{"formula": "amorphous Ga-Zn-O with Ga:Zn = 5:1", "case": "O atom (neighbours Ga at 1.85 Å (which has 5 O), Ga at 1.87 Å (4 O), Ga at 2.02 Å (5 O); 1.45 Å from the defect) at an O vacancy (charge +2; the missing O was bonded to 3 Ga; nearest metals Ga at 1.8 Å, Ga at 2.0 Å, Ga at 2.4 Å, Ga at 3.2 Å and Ga at 3.2 Å), spectrum broadened by 1 eV, photon energies calibrated using the experimental ZnO peak", "xc": "r2SCAN with half a core hole", "remark": "such values missed their lab check; a learned potential made the glass", "onset of the O K-edge absorption (where the cross-section reaches 0.25 Mb) [eV]": 532.64, "centroid of the O K-edge absorption (over 528 to 548 eV) [eV]": 539.47, "peak energy of the O K-edge absorption (1st of 5 peaks) [eV]": 534.5, "peak energy of the O K-edge absorption (2nd of 5 peaks) [eV]": 537.4, "peak energy of the O K-edge absorption (3rd of 5 peaks) [eV]": 541.8, "peak energy of the O K-edge absorption (4th of 5 peaks) [eV]": 543.4}
{"formula": "a-InGaZnO4 (low density, 4.75 g/cc)", "case": "O atom (neighbours Ga at 1.96 Å (which has 4 O), In at 2.19 Å (5 O), In at 2.21 Å (5 O), In at 2.25 Å (5 O); 2.71 Å from the defect) at an O vacancy (charge +2; the missing O was bonded to 2 In, 1 Ga and 1 Zn; nearest metals Ga at 2.1 Å, In at 2.2 Å, In at 2.7 Å, Zn at 2.9 Å and Ga at 3.1 Å), spectrum broadened by 1 eV, photon energies calibrated using the experimental ZnO peak", "xc": "r2SCAN with half a core hole", "remark": "such values missed their lab check; a learned potential made the glass; includes a lasting rearrangement of the glass", "onset of the O K-edge absorption (where the cross-section reaches 0.25 Mb) [eV]": 531.95, "centroid of the O K-edge absorption (over 528 to 548 eV) [eV]": 538.65, "peak energy of the O K-edge absorption (1st of 4 peaks) [eV]": 533.8, "peak energy of the O K-edge absorption (2nd of 4 peaks) [eV]": 536.6, "peak energy of the O K-edge absorption (3rd of 4 peaks) [eV]": 539.6, "peak energy of the O K-edge absorption (4th of 4 peaks) [eV]": 545.4}